{"compound": "Lu4Co7Ga intermetallic", "space_group": "R-3m", "method": "r2SCAN", "total magnetic moment per atom [Bohr magnetons per atom]": 0.72}
{"compound": "ThCuAu8 intermetallic", "space_group": "Cmcm", "method": "r2SCAN", "total magnetic moment per atom [Bohr magnetons per atom]": 0.00}
{"compound": "Li3CuO2 (lithium copper oxide)", "space_group": "Ibam", "method": "r2SCAN", "total magnetic moment per atom [Bohr magnetons per atom]": 0.00}
{"compound": "CsC6 (cesium carbide)", "space_group": "R-3m", "method": "r2SCAN", "total magnetic moment per atom [Bohr magnetons per atom]": 0.00}
{"compound": "CoSbSe", "space_group": "Pbca", "method": "r2SCAN+rVV10", "total magnetic moment per atom [Bohr magnetons per atom]": 0.00}
{"compound": "Cs2KCrF6", "space_group": "Fm-3m", "method": "r2SCAN+U", "remark": "the magnetic order is undecided", "total magnetic moment per atom [Bohr magnetons per atom]": 0.30}
{"compound": "MnFe3AuN4 (manganese iron gold nitride)", "space_group": "Cm", "method": "r2SCAN", "total magnetic moment per atom [Bohr magnetons per atom]": 0.00}
{"compound": "FeGaSi", "space_group": "Pmmm", "method": "r2SCAN+rVV10", "total magnetic moment per atom [Bohr magnetons per atom]": 0.00}
{"compound": "TaPd2Cu", "space_group": "I4/mmm", "method": "r2SCAN", "total magnetic moment per atom [Bohr magnetons per atom]": 0.00}
{"compound": "Hf3W4C7 (hafnium tungsten carbide)", "space_group": "P63/mmc", "method": "r2SCAN", "total magnetic moment per atom [Bohr magnetons per atom]": 0.00}
{"compound": "Nb3V intermetallic", "space_group": "Fm-3m", "method": "r2SCAN+rVV10", "total magnetic moment per atom [Bohr magnetons per atom]": 0.00}
{"compound": "Na2Si4O9", "space_group": "C2/m", "method": "r2SCAN", "total magnetic moment per atom [Bohr magnetons per atom]": 0.00}
{"compound": "CaMg5O6", "space_group": "C2/m", "method": "HSE06", "total magnetic moment per atom [Bohr magnetons per atom]": 0.00}
{"compound": "Au2Ti2Ta2N3 (gold titanium tantalum nitride)", "space_group": "R-3m", "method": "r2SCAN", "total magnetic moment per atom [Bohr magnetons per atom]": 0.00}
{"compound": "ordered LiSr1.5Ca0.5YMg5N6", "space_group": "P3m1", "method": "r2SCAN", "total magnetic moment per atom [Bohr magnetons per atom]": 0.00}
{"compound": "LaCd3PSe3", "space_group": "R3m", "method": "r2SCAN+rVV10", "total magnetic moment per atom [Bohr magnetons per atom]": 0.00}
{"compound": "ordered Na0.5Li2.5Co4Al5", "space_group": "P4mm", "method": "PBEsol", "total magnetic moment per atom [Bohr magnetons per atom]": 0.00}
{"compound": "GeSi8C9", "space_group": "I-4m2", "method": "r2SCAN+rVV10", "total magnetic moment per atom [Bohr magnetons per atom]": 0.00}
{"compound": "Sr2ZnIrO6 (strontium zinc iridium oxide)", "space_group": "I4/m", "method": "r2SCAN+rVV10", "total magnetic moment per atom [Bohr magnetons per atom]": 0.00}
{"compound": "Sc2TiN3 (scandium titanium nitride)", "space_group": "C2/m", "method": "r2SCAN", "total magnetic moment per atom [Bohr magnetons per atom]": 0.00}
{"compound": "Ni2CuAl", "space_group": "Pmma", "method": "r2SCAN", "total magnetic moment per atom [Bohr magnetons per atom]": 0.00}
{"compound": "Sr7PbO8", "space_group": "Fm-3m", "method": "HSE06", "total magnetic moment per atom [Bohr magnetons per atom]": 0.00}
{"compound": "OsTe16S7O56", "space_group": "Pm", "method": "r2SCAN+rVV10", "remark": "the magnetic order is undecided", "total magnetic moment per atom [Bohr magnetons per atom]": 0.03}
{"compound": "Ba2LuScH2O4", "space_group": "C2", "method": "r2SCAN", "total magnetic moment per atom [Bohr magnetons per atom]": 0.00}